Computed values

When SrLi$_{2}$S$_{2}$ in P$\bar{3}$m1, trigonal is calculated with r2SCAN0, the electronic band gap at the r2SCAN0 level is 5.19 eV.